DFT results

[PBEsol+SOC] tetragonal intermetallic HfPtAg (space group I4mm, No. 107): density of states within about 0.2 eV of the Fermi energy = 0.349 states/eV per atom
[MS2] Hf2N (space group I41/amd): density of states within about 0.2 eV of the Fermi energy = 0.426 states/eV per atom
[HISS] tetragonal intermetallic SrRhSn (space group P4/nmm, No. 129): density of states within about 0.2 eV of the Fermi energy = 0.446 states/eV per atom
[LDA (VWN)] cubic intermetallic V₂WMo (space group Fm3̄m, No. 225), at p = 3 GPa: density of states within about 0.2 eV of the Fermi energy = 0.703 states/eV per atom, mean Fermi velocity ⟨vF⟩ = 6.403 10⁵ m/s